We ran DFT-PBEsol on half-Heusler HfIrSb and found that its lowest optical phonon at the zone centre (negative if imaginary) is 163.4 cm⁻¹ and its birefringence (extraordinary less ordinary index) is 0.000.
When NbRu2Al [Fm-3m] (+0.5% uniaxial strain along [111]) is calculated with DFT-PBEsol, the lowest optical phonon at the zone centre (negative if imaginary) is 199.3 cm⁻¹.